{"compound": "Ba-La-Zn-In compound BaLaZn3In", "space_group": "P3m1, #156", "method": "r2SCAN", "density of states within about 0.2 eV of the Fermi level [states/eV per atom]": 0.722}